First-principles data

N on O's site in amorphous In-Ga-Zn oxide (In:Ga:Zn = 5:1:3), at an O site originally bonded to Ga at 1.85 Å, Zn at 1.94 Å, Zn at 1.95 Å by HSE06 (remark: a learned potential made the glass; not checked against measurements, and a related check on crystals missed; one site in one model) → ΔE_rxn of O vacancy filling (½N2 reference, charge 0 → -1, EF = EC, negative when favored) -0.37 eV, ΔE_rxn of O vacancy filling (½N2 reference, charge +2 → -1, EF = EC, negative when favored) -0.12 eV
a-InGaZnO (In:Ga:Zn = 2:1:3) with one O atom replaced by N, O site originally coordinated by two Zn at 1.98 and 2.02 Å and two In at 2.07 and 2.23 Å by DD-PBE0 (remark: a learned potential made the glass; not checked against measurements, and a related check on crystals missed; one site in one model) → ΔE_rxn of O vacancy filling (½N2 reference, charge 0 → -1, EF = EC, negative when favored) 0.38 eV, ΔE_rxn of O vacancy filling (½N2 reference, charge +2 → -1, EF = EC, negative when favored) -1.53 eV
a-InGaZnO (In:Ga:Zn = 2:1:1) with one O atom replaced by Cl, O site originally coordinated by two Ga at 1.83 and 1.84 Å and one Zn at 2.03 Å by HISS (remark: a learned potential made the glass; not checked against measurements; one site in one model) → ΔE_rxn of O vacancy filling (½Cl2 reference, charge 0 → +1, EF = EC, negative when favored) -1.53 eV, ΔE_rxn of O vacancy filling (½Cl2 reference, charge +2 → +1, EF = EC, negative when favored) -1.38 eV
F dopant at the O site of amorphous In-Ga-O with cation ratio In:Ga = 1:1, oxygen site, original nearest neighbors: Ga 2.02 Å, In 2.09 Å, In 2.17 Å, In 2.33 Å by HISS (remark: a learned potential made the glass; not checked against measurements; one site in one model) → ΔE_rxn of O vacancy filling (½F2 reference, charge 0 → +1, EF = EC, negative when favored) -3.64 eV, ΔE_rxn of O vacancy filling (½F2 reference, charge +2 → +1, EF = EC, negative when favored) -5.80 eV
F on O's site in amorphous InGaZnO4 (cooled at 3 K/ps), at an O site originally bonded to Ga at 1.90 Å, Zn at 1.92 Å, Zn at 2.01 Å, In at 2.30 Å by HSE06 (remark: a learned potential made the glass; not checked against measurements; one site in one model) → ΔE_rxn of O vacancy filling (½F2 reference, charge 0 → +1, EF = EC, negative when favored) -4.15 eV, ΔE_rxn of O vacancy filling (½F2 reference, charge +2 → +1, EF = EC, negative when favored) -3.97 eV
N on O's site in amorphous In-Ga-Zn oxide (In:Ga:Zn = 2:1:2), at an O site originally bonded to Zn at 1.97 Å, In at 2.04 Å, In at 2.09 Å by HSE06 (remark: a learned potential made the glass; not checked against measurements, and a related check on crystals missed; one site in one model) → ΔE_rxn of O vacancy filling (½N2 reference, charge 0 → -1, EF = EC, negative when favored) 1.21 eV, ΔE_rxn of O vacancy filling (½N2 reference, charge +2 → -1, EF = EC, negative when favored) 0.89 eV
N on O's site in amorphous In-Ga-Zn oxide (In:Ga:Zn = 1:2:1), at an O site originally bonded to Ga at 1.84 Å, Zn at 1.92 Å, In at 2.10 Å by r²SCAN (remark: a learned potential made the glass; not checked against measurements, and a related check on crystals missed; one site in one model; includes a lasting rearrangement of the glass) → ΔE_rxn of O vacancy filling (½N2 reference, charge 0 → -1, EF = EC, negative when favored) 0.11 eV, ΔE_rxn of O vacancy filling (½N2 reference, charge +2 → -1, EF = EC, negative when favored) 0.39 eV
N on O's site in amorphous In-Zn oxide (In:Zn = 1:3), at an O site originally bonded to Zn at 1.92 Å, Zn at 1.96 Å, Zn at 1.99 Å, Zn at 2.02 Å by DD-PBE0 (remark: a learned potential made the glass; not checked against measurements, and a related check on crystals missed; one site in one model) → ΔE_rxn of O vacancy filling (½N2 reference, charge 0 → -1, EF = EC, negative when favored) 0.87 eV, ΔE_rxn of O vacancy filling (½N2 reference, charge +2 → -1, EF = EC, negative when favored) 0.98 eV
substitutional chlorine impurity (Cl_O) in amorphous In2O3, O site, d(In–O) = 2.09, 2.14, 2.17 Å in the defect-free cell by DD-PBE0 (remark: a learned potential made the glass; not checked against measurements; one site in one model) → ΔE_rxn of O vacancy filling (½Cl2 reference, charge +2 → +1, EF = EC, negative when favored) -1.00 eV
Cl dopant at the O site of amorphous In-Ga-O with cation ratio In:Ga = 3:1, O site originally coordinated by two Ga at 1.89 and 1.98 Å and two In at 2.15 and 2.45 Å by HSE06 (relaxed in HSE06) (remark: a learned potential made the glass; not checked against measurements; one site in one model) → ΔE_rxn of O vacancy filling (½Cl2 reference, charge 0 → +1, EF = EC, negative when favored) -1.83 eV, ΔE_rxn of O vacancy filling (½Cl2 reference, charge +2 → +1, EF = EC, negative when favored) -0.24 eV
Cl on O's site in amorphous In-Ga-Zn oxide (In:Ga:Zn = 1:1:4), mean over sites by HISS (remark: a learned potential made the glass; not checked against measurements; the sites that gave a value needn't be typical) → ΔE_rxn of O vacancy filling (½Cl2 reference, charge 0 → +1, EF = EC, negative when favored) -1.87 eV, ΔE_rxn of O vacancy filling (½Cl2 reference, charge +2 → +1, EF = EC, negative when favored) -2.85 eV
a-InGaZnO (In:Ga:Zn = 1:3:2) with one O atom replaced by N, O site, d(Ga–O) = 1.85, 1.87, 1.89 Å in the defect-free cell by HISS (remark: a learned potential made the glass; not checked against measurements, and a related check on crystals missed; one site in one model) → ΔE_rxn of O vacancy filling (½N2 reference, charge 0 → -1, EF = EC, negative when favored) -2.06 eV, ΔE_rxn of O vacancy filling (½N2 reference, charge +2 → -1, EF = EC, negative when favored) -2.33 eV
a-InGaZnO (In:Ga:Zn = 1:1:2) with one O atom replaced by F, O site originally coordinated by two Ga at 1.80 and 1.88 Å and one Zn at 1.96 Å by r²SCAN (remark: a learned potential made the glass; not checked against measurements; one site in one model) → ΔE_rxn of O vacancy filling (½F2 reference, charge 0 → +1, EF = EC, negative when favored) -4.29 eV, ΔE_rxn of O vacancy filling (½F2 reference, charge +2 → +1, EF = EC, negative when favored) -4.08 eV
F dopant at the O site of amorphous In-Ga-O with cation ratio In:Ga = 1:5, O site originally coordinated by four Ga atoms at 1.89, 1.93, 2.06 and 2.28 Å by DD-PBE0 (remark: a learned potential made the glass; not checked against measurements; one site in one model; includes a lasting rearrangement of the glass) → ΔE_rxn of O vacancy filling (½F2 reference, charge 0 → +1, EF = EC, negative when favored) -4.40 eV, ΔE_rxn of O vacancy filling (½F2 reference, charge +2 → +1, EF = EC, negative when favored) -5.02 eV
N on O's site in amorphous In-Ga-Zn oxide (In:Ga:Zn = 4:1:1), at an O site originally bonded to In at 2.05 Å, In at 2.18 Å, In at 2.26 Å, In at 2.46 Å by DD-PBE0 (remark: a learned potential made the glass; not checked against measurements, and a related check on crystals missed; one site in one model) → ΔE_rxn of O vacancy filling (½N2 reference, charge 0 → -1, EF = EC, negative when favored) 0.84 eV, ΔE_rxn of O vacancy filling (½N2 reference, charge +2 → -1, EF = EC, negative when favored) 1.20 eV
Cl dopant at the O site of amorphous Ga-Zn-O with cation ratio Ga:Zn = 1:5, oxygen site, original nearest neighbors: Ga 1.84 Å, Zn 1.96 Å, Zn 2.06 Å, Zn 2.15 Å by r²SCAN (remark: a learned potential made the glass; not checked against measurements; one site in one model) → ΔE_rxn of O vacancy filling (½Cl2 reference, charge 0 → +1, EF = EC, negative when favored) -2.08 eV, ΔE_rxn of O vacancy filling (½Cl2 reference, charge +2 → +1, EF = EC, negative when favored) -3.16 eV
F dopant at the O site of amorphous In-Ga-O with cation ratio In:Ga = 2:1, per-site values, averaged by HSE06 (relaxed in HSE06) (remark: a learned potential made the glass; not checked against measurements; the sites that gave a value needn't be typical) → ΔE_rxn of O vacancy filling (½F2 reference, charge 0 → +1, EF = EC, negative when favored) -4.62 eV, ΔE_rxn of O vacancy filling (½F2 reference, charge +2 → +1, EF = EC, negative when favored) -4.00 eV
N dopant at the O site of amorphous In-Zn-O with cation ratio In:Zn = 2:1, O site originally coordinated by four In atoms at 2.05, 2.10, 2.20 and 2.34 Å by DD-PBE0 (remark: a learned potential made the glass; not checked against measurements, and a related check on crystals missed; one site in one model) → ΔE_rxn of O vacancy filling (½N2 reference, charge 0 → -1, EF = EC, negative when favored) 1.99 eV, ΔE_rxn of O vacancy filling (½N2 reference, charge +2 → -1, EF = EC, negative when favored) 3.12 eV
N dopant at the O site of amorphous In-Ga-O with cation ratio In:Ga = 1:2, O site with d(O–Ga) = 1.83 Å and d(O–In) = 2.06, 2.15 Å in the defect-free cell by DD-PBE0 (remark: a learned potential made the glass; not checked against measurements, and a related check on crystals missed; one site in one model) → ΔE_rxn of O vacancy filling (½N2 reference, charge 0 → -1, EF = EC, negative when favored) -0.76 eV, ΔE_rxn of O vacancy filling (½N2 reference, charge +2 → -1, EF = EC, negative when favored) -1.97 eV
N dopant at the O site of amorphous Ga-Zn-O with cation ratio Ga:Zn = 1:1, O site originally coordinated by two Ga at 1.92 and 1.96 Å and two Zn at 2.00 and 2.21 Å by r²SCAN (remark: a learned potential made the glass; not checked against measurements, and a related check on crystals missed; one site in one model) → ΔE_rxn of O vacancy filling (½N2 reference, charge 0 → -1, EF = EC, negative when favored) -1.05 eV, ΔE_rxn of O vacancy filling (½N2 reference, charge +2 → -1, EF = EC, negative when favored) -1.39 eV
F dopant at the O site of amorphous Ga-Zn-O with cation ratio Ga:Zn = 2:1, O site, d(Ga–O) = 1.89, 1.93, 1.96 Å in the defect-free cell by HSE06 (remark: a learned potential made the glass; not checked against measurements; one site in one model) → ΔE_rxn of O vacancy filling (½F2 reference, charge 0 → +1, EF = EC, negative when favored) -4.70 eV, ΔE_rxn of O vacancy filling (½F2 reference, charge +2 → +1, EF = EC, negative when favored) -4.35 eV
a-InGaZnO (In:Ga:Zn = 3:1:1) with one O atom replaced by Cl, O site, d(O–Zn) = 1.96, 2.06, 2.14 Å and d(O–In) = 2.08 Å in the defect-free cell by r²SCAN (remark: a learned potential made the glass; not checked against measurements; one site in one model) → ΔE_rxn of O vacancy filling (½Cl2 reference, charge 0 → +1, EF = EC, negative when favored) -2.30 eV, ΔE_rxn of O vacancy filling (½Cl2 reference, charge +2 → +1, EF = EC, negative when favored) -1.96 eV
a-InGaZnO (In:Ga:Zn = 3:1:2) with one O atom replaced by F, O site, d(In–O) = 2.03, 2.05, 2.08 Å in the defect-free cell by HISS (remark: a learned potential made the glass; not checked against measurements; one site in one model) → ΔE_rxn of O vacancy filling (½F2 reference, charge 0 → +1, EF = EC, negative when favored) -4.34 eV, ΔE_rxn of O vacancy filling (½F2 reference, charge +2 → +1, EF = EC, negative when favored) -5.98 eV
N on O's site in amorphous In-Ga-Zn oxide (In:Ga:Zn = 1:4:1), at an O site originally bonded to Ga at 1.83 Å, Ga at 1.87 Å, Ga at 1.97 Å by HSE06 (remark: a learned potential made the glass; not checked against measurements, and a related check on crystals missed; one site in one model) → ΔE_rxn of O vacancy filling (½N2 reference, charge 0 → -1, EF = EC, negative when favored) -0.70 eV, ΔE_rxn of O vacancy filling (½N2 reference, charge +2 → -1, EF = EC, negative when favored) -1.39 eV
Cl dopant at the O site of amorphous In-Zn-O with cation ratio In:Zn = 5:1, at an O site originally bonded to Zn at 2.04 Å, In at 2.27 Å, In at 2.32 Å, In at 2.43 Å, In at 2.53 Å by HSE06 (relaxed in HSE06) (remark: a learned potential made the glass; not checked against measurements; one site in one model) → ΔE_rxn of O vacancy filling (½Cl2 reference, charge +2 → +1, EF = EC, negative when favored) -1.41 eV
substitutional fluorine impurity (F_O) in amorphous Ga2O3, O site, d(Ga–O) = 1.82, 1.87, 2.16 Å in the defect-free cell by HISS (remark: a learned potential made the glass; not checked against measurements; one site in one model) → ΔE_rxn of O vacancy filling (½F2 reference, charge 0 → +1, EF = EC, negative when favored) -3.74 eV, ΔE_rxn of O vacancy filling (½F2 reference, charge +2 → +1, EF = EC, negative when favored) -5.72 eV
Cl on O's site in amorphous In-Zn oxide (In:Zn = 1:1), at an O site originally bonded to In at 2.08 Å, In at 2.09 Å, In at 2.26 Å, In at 2.33 Å by DD-PBE0 (remark: a learned potential made the glass; not checked against measurements; one site in one model; includes a lasting rearrangement of the glass) → ΔE_rxn of O vacancy filling (½Cl2 reference, charge +2 → +1, EF = EC, negative when favored) -1.22 eV
N on O's site in amorphous Ga-Zn oxide (Ga:Zn = 5:1), at an O site originally bonded to Ga at 1.90 Å, Ga at 1.92 Å, Zn at 2.01 Å, Zn at 2.12 Å by r²SCAN (remark: a learned potential made the glass; not checked against measurements, and a related check on crystals missed; one site in one model) → ΔE_rxn of O vacancy filling (½N2 reference, charge 0 → -1, EF = EC, negative when favored) -0.64 eV, ΔE_rxn of O vacancy filling (½N2 reference, charge +2 → -1, EF = EC, negative when favored) -1.74 eV
F on O's site in amorphous In-Ga-Zn oxide (In:Ga:Zn = 2:3:1), mean over sites by r²SCAN (remark: a learned potential made the glass; not checked against measurements) → ΔE_rxn of O vacancy filling (½F2 reference, charge 0 → +1, EF = EC, negative when favored) -4.54 eV, ΔE_rxn of O vacancy filling (½F2 reference, charge +2 → +1, EF = EC, negative when favored) -4.46 eV
F dopant at the O site of amorphous Ga-Zn-O with cation ratio Ga:Zn = 1:2, oxygen site, original nearest neighbors: Ga 1.89 Å, Zn 1.96 Å, Zn 2.01 Å, Zn 2.02 Å by HISS (remark: a learned potential made the glass; not checked against measurements; one site in one model) → ΔE_rxn of O vacancy filling (½F2 reference, charge 0 → +1, EF = EC, negative when favored) -4.27 eV, ΔE_rxn of O vacancy filling (½F2 reference, charge +2 → +1, EF = EC, negative when favored) -5.45 eV
N on O's site in amorphous In-Zn oxide (In:Zn = 1:2), mean over sites by DD-PBE0 (remark: a learned potential made the glass; not checked against measurements, and a related check on crystals missed) → ΔE_rxn of O vacancy filling (½N2 reference, charge 0 → -1, EF = EC, negative when favored) 0.79 eV, ΔE_rxn of O vacancy filling (½N2 reference, charge +2 → -1, EF = EC, negative when favored) 0.38 eV